Simulation summary

## slab model of the orthorhombic Pca21 HfO$_{2}$ (011) surface (free-standing, 10 cation layers), polar axis c, bare
r2SCAN on r2SCAN+rVV10 geometries results
remark: not checked against measurements; it may have no barrier to the lower form; only metastable
vacuum level at the polarization's positive face minus that at its negative face: -2.93 eV

## the gas-phase reaction HCl + Si(NH2)4 → NH3 + SiCl(NH2)3, second reactant: a molecular model of an amino group; surface modeled: silicon nitride
ωB97X-D3(BJ) results
transition-state entropy at 298 K and 1 bar (relative to the separated reactants, singlet path, step 1 of 2): -136.2 J/(mol K)
zero-point contribution to the transition-state enthalpy (relative to the separated reactants, singlet path, step 1 of 2): 4.5 kJ/mol

## Hf(MeCp)(NH3) adsorbed on Hf/N-terminated HfN(100)
optB88-vdW//rev-vdW-DF2 results
remark: the same calculation in rev-vdW-DF2 missed its lab check; the program warned about an electronic state
formation energy (against Hf(s), CH4(g), NH3(g) and H2(g)): 4.68 eV

## cubic cobalt disilicide in Fm$\bar{3}$m, silicon self-interstitial (Si$_{\mathrm{i}}$), having pushed one Co off its site
PBEsol + defect scattering theory results
remark: not checked against measurements; less reliable, as a host atom has left its site
residual resistivity in the dilute limit: 14.9 μΩ cm per at.%

## In-Ga-Zn oxide (amorphous, 5:1:6 metal atomic ratio), O atom (bonded to 2 In and 2 Zn; 3.40 Å from the defect) at interstitial H (charge +1; as a hydroxyl; nearest metals Zn at 2.5 Å, In at 2.5 Å, Ga at 2.6 Å, Zn at 2.7 Å and Zn at 3.0 Å)
r2SCAN results
remark: not checked against measurements; a learned potential made the glass; includes a lasting rearrangement of the glass; without the cell's charged background, about 0.2 eV higher per unit of positive charge; with the core hole its sign may differ
initial-state O 1s binding-energy shift (relative to its element's mean in the defect-free film): 0.43 eV
initial-state O 1s binding-energy shift (relative to the same atom without the defect): 0.18 eV

## otherwise clean GaN(11-20), reaction C2H5* + H* → C2H6(g) (recombinative desorption) at two bonded surface atoms (Ga-C2H5 and N-H), 1.14 nm² cell
rev-vdW-DF2//r2SCAN+rVV10 results
remark: not checked against measurements
reaction energy (to the separated products): 0.81 eV
reaction energy (to the adsorbed products, before desorption): 0.52 eV
desorption energy of the gaseous product: 0.29 eV

## monoclinic ordered In₀.₁₂₅Al₀.₈₇₅N in Cm, monoclinic, Er-for-In substitution, an ordered alloy
HSE06 results
zero phonon line (electron capture at charge +1): 4.31 eV
relaxation energy (electron capture at charge +1): 0.72 eV
mean phonon energy (electron capture at charge +1): 70 meV
lower bound on the Huang Rhys factor (electron capture at charge +1): 10.4
classical barrier to nonradiative capture (electron capture at charge +1): 4.46 eV
emission peak if radiative (electron capture at charge +1): 3.59 eV

## electron-induced dipolar dissociation of gaseous CH$_{2}$FCF$_{3}$ into F⁻ and CH$_{2}$FCF$_{2}$⁺, parent molecule: 1,1,1,2-tetrafluoroethane
r2SCAN-D4//ωB97X-D3(BJ) results
remark: not checked against measurements
thermochemical threshold energy at 0 K: 10.27 eV

## the gas-phase reaction SnH2Cl2 → SnHCl2 + H
r2SCAN-D4//PBE0-D3(BJ) results
bond dissociation enthalpy at 298 K: 285.5 kJ/mol

## amorphous Ga2O3, O atom (bonded to 3 Ga; 3.48 Å from the defect) at an O vacancy (charge +2; the missing O was bonded to 3 Ga; nearest metals Ga at 2.2 Å, Ga at 2.3 Å, Ga at 2.7 Å, Ga at 3.3 Å and Ga at 3.8 Å)
r2SCAN results
remark: such values missed their lab check; a learned potential made the glass
quadrupole coupling C_Q of ¹⁷O: 5.08 MHz
field-gradient asymmetry η: 0.29

## zinc-blende GaAs in F-43m, Fe on Ga's site, neutral, 5 unpaired electrons
PBEsol results
remark: its small supercell probably lowers the symmetry
distance from Fe to As (the 4 nearest As): 2.38 Å
stretching force constant between Fe and As (the 4 nearest As): 5.8 eV/Å²

## glassy InGaZnO$_{4}$, O atom (bonded to 2 In and 2 Zn; 3.35 Å from the defect) at interstitial H (charge -1; as a hydroxyl; nearest metals Ga at 2.4 Å, Ga at 2.4 Å, Zn at 2.6 Å, Zn at 3.1 Å and Zn at 3.1 Å)
LAK on r2SCAN geometries results
remark: such values missed their lab check; a learned potential made the glass; metals trap two of the electrons, and in HSE06 such forms are almost never as stable as charge +1; includes a lasting rearrangement of the glass
quadrupole coupling C_Q of ¹⁷O: -3.50 MHz

## YAlGe in Cmcm, r2SCAN structure, axes a < c < b
r2SCAN results
mean Fermi velocity: 7.54 ×10⁵ m/s

## gas-phase dissociation Ti(NCO)(OMe)3⁺ → Ti(NCO)(OMe)2 + OCH3⁺ (rearranged)
ωB97M-V//ωB97X-D3(BJ) results
remark: not checked against measurements
dissociation energy at 0 K: 1.68 eV

## gas-phase reaction Si(OMe)4 → SiH(OMe)3 + HCHO
ωB97M(2)//PBE0-D3(BJ) results
remark: not checked against measurements
activation enthalpy at 298 K (one step): 323.9 kJ/mol

## one Mo atom on free-standing pristine monolayer 1H-MoS2, at 4% biaxial tension
HSE06+rVV10 on r2SCAN+rVV10 geometries results
remark: the same calculation in r2SCAN+rVV10 missed its lab check; may not be converged
energy relative to the free atom (at the transition state for passing through): -1.80 eV

## the reaction OC(O)C(O)O* → 2 CO2* on Cu(111)
harmonic transition-state theory on optB88-vdW//rev-vdW-DF2 results
remark: the same calculation in rev-vdW-DF2 missed its lab check on barriers
log10 of the forward rate constant in s⁻¹ (200 °C): 7.2
log10 of the forward rate constant in s⁻¹ (300 °C): 8.5
log10 of the forward rate constant in s⁻¹ (400 °C): 9.5
log10 of the backward rate constant in s⁻¹ (300 °C, per site at unit coverages): -3.9

## gaseous Si(OEt)3, name: triethoxosilicon
binary-encounter-Bethe (BEB) theory on Hartree-Fock orbitals with an ωB97M-V threshold results
remark: not checked against measurements
total electron-impact ionization cross section at 50 eV: 20.6 Å²
total electron-impact ionization cross section at 70 eV: 22.5 Å²
total electron-impact ionization cross section at 100 eV: 22.4 Å²
total electron-impact ionization cross section at 200 eV: 18.3 Å²
total electron-impact ionization cross section at 500 eV: 10.9 Å²
total electron-impact ionization cross section at 1000 eV: 6.67 Å²

## OH-terminated amorphous SiO$_{2}$ (4.1 OH nm⁻²), reaction O-H* + MoF6 → O-MoF5* + HF at a full inhibitor layer of bis(dimethylamino)dimethylsilane (bound by SiMe2(NMe2)2 + H* → SiC4H12N* + C2H7N; 2.1 per nm²), less one molecule per cell,, 1.45 nm² cell, gas at 10 Pa
transition-state theory on HSE06-D3(BJ)//r2SCAN+rVV10 results
remark: not checked against measurements; one patch of a glass that a learned potential made; the reference layer relaxed to a lower form; the slab has a lower form; with estimated vibrations
log10 of the reverse rate constant in s⁻¹ (400 °C): 5.5
log10 of the reaction probability per collision (400 °C): -9.4

## S-substitutional As in freestanding ML 1T-HfS$_{2}$
HSE06 results
remark: such values missed their lab check
transition level above valence band (+2/+1): 0.52 eV
transition level below conduction band (+2/+1): 1.67 eV
transition level relative to the vacuum level (+2/+1): -6.54 eV
transition level above valence band (+1/0): 0.87 eV
transition level below conduction band (+1/0): 1.31 eV
transition level relative to the vacuum level (+1/0): -6.19 eV

## nitrogen incorporated in place of oxygen in an amorphous In-Zn-O network (In-to-Zn ratio of 1 to 2), at an O site originally bonded to Zn at 1.93 Å, Zn at 2.07 Å, Zn at 2.07 Å, Zn at 2.15 Å, Zn at 2.16 Å
r2SCAN results
remark: a learned potential made the glass; not checked against measurements, and a related check on crystals missed; the RPA puts such levels lower in energy; one site in one model
transition level below conduction band (+1/-1): 0.52 eV

## WC in P-6m2, neutral W vacancy, removed W referred to the pure element
RPBE on rescaled r2SCAN geometries results
remark: not checked against measurements
formation energy: 6.02 eV

## self-trapped-hole peroxide state (q = +2) in a-In-Ga-Zn-O with In:Ga:Zn = 1:1:4, on atoms within a few Å of an O site at the top of the valence band, originally bonded to Zn at 1.87 Å, Zn at 1.94 Å, Zn at 1.96 Å
r2SCAN results
remark: a learned potential made the glass; not checked against measurements, and a related check on crystals missed; a single hole may be bound too weakly; one site in one model; a lower form of another sort isn't counted; the holes would rather be in the valence band
effective correlation energy U: -0.91 eV

## 4H-SiC(0001), with one H on each top Si atom, O atom (in H2O, which has no bond to the surface; bonded to 2 H; accepting an H bond from O) of reacted H2O2 (split into OH (with H from the slab, on Si) and H2O (with no bond to the surface)), coverage 1.02 per nm²
r2SCAN on r2SCAN+rVV10 geometries results
remark: other products may be lower
Bader charge of O (ground state): -1.26 e
Bader charge of O (with the core hole, counting its charge): -0.83 e
adsorbate's gain of Bader electrons with the core hole (which overstates the charge transfer): 0.13